DFT results

DFT (LDA) run on InAlTe₃ [P2₁/m] finished: calculated smallest valence-to-conduction band gap at the same k-point = 0.573 eV